Crystal; Space group; System; Method; Result
rutile VO2; P42/mnm; at 2.5 GPa; PBEsol; lowest ω_opt(Γ) (< 0 if imaginary) -237.4 cm-1
beta-gold monoselenide; C2/m, No. 12; uniaxial strain ∥ [001]: +1%; HSE06+D3(BJ); lowest ω_opt(Γ) (< 0 if imaginary) 55.95 cm-1
2H-niobium disulphide; -; shear strain of +4.5% between the [1-100] and [0001] directions; GFN1-xTB (tight binding); lowest ω_opt(Γ) (< 0 if imaginary) 32.90 cm-1
trigonal AlInP₂; P3m1, No. 156; -; PBEsol; "lowest ω_opt(Γ) (< 0 if imaginary) 71.94 cm-1; average lattice thermal conductivity at 300 K 36.91 W/mK; lattice thermal conductivity perpendicular to the c axis at 300 K 41.64 W/mK; κ_L,c(300 K) 27.45 W/mK; average κ_L at 300 K (isotopically pure) 37.03 W/mK"
rhombohedral Cl₆SnZr; R-3, No. 148; uniaxially strained by +1.6% along [0001], zero transverse strain; LDA; lowest ω_opt(Γ) (< 0 if imaginary) 51.82 cm-1
rhombohedral Hg₂STe; R3m, No. 160; -; r2SCAN; lowest ω_opt(Γ) (< 0 if imaginary) 14.46 cm-1
rhombohedral indium(II) telluride (InTe); R3m, No. 160; (0001) biaxial strain, ε = -4.5%; r²SCAN+D3(BJ); lowest ω_opt(Γ) (< 0 if imaginary) 34.15 cm-1
hexagonal zinc telluride (ZnTe); P6₄22, No. 181; uniaxial strain ∥ [0001]: +0.75%; LDA; lowest ω_opt(Γ) (< 0 if imaginary) 35.75 cm-1
trigonal Cl₆CsMoNa; P312, No. 149; (0001) biaxial strain, ε = +2.4%; MACE-MPA-0 (machine-learned potential); lowest ω_opt(Γ) (< 0 if imaginary) 26.63 cm-1
monoclinic tungsten diphosphide; -; uniaxial strain ∥ [100]: +1.5%; PET-MAD-S 1.6 (machine-learned potential); lowest ω_opt(Γ) (< 0 if imaginary) 130.4 cm-1
orthorhombic F₃Li₂Na; Immm, No. 71; -; r2SCAN; "lowest ω_opt(Γ) (< 0 if imaginary) 21.07 cm-1; mean high-frequency relative permittivity 1.888; mean long-wavelength refractive index 1.374"
Cd2Zn2SSe3; P3m1; -; MACE-MPA-0 (machine-learned potential); lowest ω_opt(Γ) (< 0 if imaginary) 29.35 cm-1
tetragonal Al₃GaSb₄; P-4m2, No. 115; -; PBEsol; "lowest ω_opt(Γ) (< 0 if imaginary) 51.29 cm-1; average lattice thermal conductivity at 300 K 31.99 W/mK; lattice thermal conductivity perpendicular to the c axis at 300 K 32.40 W/mK; κ_L,c(300 K) 31.17 W/mK; average κ_L at 300 K (isotopically pure) 32.54 W/mK"
tetragonal CaMnP₂Rh; I-4m2, No. 119; uniaxial strain ∥ [100]: -1%; MACE-MPA-0 (machine-learned potential); lowest ω_opt(Γ) (< 0 if imaginary) 143.7 cm-1
tetragonal barium indium oxide (Ba₂In₂O₅); I-42m, No. 121; -; PBEsol; "lowest ω_opt(Γ) (< 0 if imaginary) 96.27 cm-1; mean high-frequency relative permittivity 4.625; mean long-wavelength refractive index 2.151; optical anisotropy Δn (n_e − n_o) -0.025"
trigonal InSiTe₃; P-31m, No. 162; (0001) biaxial strain, ε = +2.4%; MACE-MPA-0+D3(BJ) (machine-learned potential); lowest ω_opt(Γ) (< 0 if imaginary) 30.91 cm-1